Task: estimate the DFT (r2SCAN) result for orthorhombic PtCuAl2 intermetallic in Cmme.
Answer: enthalpy of formation -0.66 eV per atom

Q: What does r²SCAN+D3(BJ) give for rhombohedral BaCa intermetallic in R-3m?
A: The enthalpy of formation is 0.07 eV per atom.

Q: What does rSCAN give for rhombohedral STeTlY in R3m (remark: doubtful: it includes the strain energy of another functional's geometry)?
A: The enthalpy of formation is -1.46 eV per atom.

Task: estimate the WC result for L12 Au3Ni.
Answer: enthalpy of formation 0.10 eV per atom

Q: What does DFT (r2SCAN) give for monoclinic tin gold antimonide (SnAu2Sb) in Pm?
A: The enthalpy of formation is -0.05 eV per atom.

Task: estimate the OFR2 result for hexagonal tantalum vanadium boride (TaVB4) in P6/mmm.
Answer: enthalpy of formation -0.68 eV per atom

Task: estimate the PET-MAD-S 1.6 (machine-learned potential) result for HfAuAl in F-43m.
Answer: enthalpy of formation -0.51 eV per atom

Q: What does RPA@r²SCAN give for cubic CdRhNiSn intermetallic in F-43m?
A: The enthalpy of formation is -0.23 eV per atom.

Task: estimate the rSCAN result for LaPd2Cd in R-3m.
Answer: enthalpy of formation -0.72 eV per atom

Q: What does PET-OMat-S (machine-learned potential) give for BeZn3S4 in I-42m?
A: The enthalpy of formation is -0.87 eV per atom.

Q: What does OFR2 give for cubic aluminum tantalum oxide (AlTaO4) in F-43m?
A: The enthalpy of formation is -2.84 eV per atom.

Q: What does DFT (LDA) give for trigonal scandium indium lead iodide (ScInPbI6) in P312?
A: The enthalpy of formation is -1.18 eV per atom.

Q: What does DFT (r2SCAN) give for hexagonal AsIn3Sb2 in P63mc?
A: The enthalpy of formation is -0.26 eV per atom.

Q: What does GAM give for Au2MgZnAs2 in P-4m2 (remark: doubtful: it relaxed to a cell whose proportions differ from the given one's by over 8%)?
A: The enthalpy of formation is 0.17 eV per atom.

Task: estimate the DFT (LDA) result for rhombohedral SrPt2Al intermetallic in R-3m.
Answer: enthalpy of formation -0.89 eV per atom

Q: What does DFT-PBEsol give for PdAuCuZn in Pmmm?
A: The enthalpy of formation is -0.32 eV per atom.

Task: estimate the MACE-MPA-0 (machine-learned potential) result for trigonal Be5MgS4Te2 in P3m1.
Answer: enthalpy of formation -0.77 eV per atom

Task: estimate the r²SCAN+rVV10 result for orthorhombic Ag2Au2SeTe in Cmm2 (remark: doubtful: it includes the strain energy of another functional's geometry).
Answer: enthalpy of formation -0.05 eV per atom

Task: estimate the optB88-vdW result for monoclinic Cd4STe3 in Cm.
Answer: enthalpy of formation -0.43 eV per atom

Q: What does rSCAN give for Hf3TiRh4Bi4 in P-43m?
A: The enthalpy of formation is -0.69 eV per atom.

Task: estimate the PET-OMat-S (machine-learned potential) result for Li2Mg2SbP in P4mm.
Answer: enthalpy of formation -0.53 eV per atom

Q: What does MACE-MPA-0 (machine-learned potential) give for tetragonal scheelite LuNbO4?
A: The enthalpy of formation is -3.29 eV per atom.

Task: estimate the rVV10 result for tetragonal potassium strontium antimonide (KSrSb) in P4/nmm.
Answer: enthalpy of formation -0.77 eV per atom

Q: What does rMS-RPBEl give for orthorhombic O8PbSiSn2 in Cmmm (remark: doubtful: it includes the strain energy of another functional's geometry)?
A: The enthalpy of formation is -1.42 eV per atom.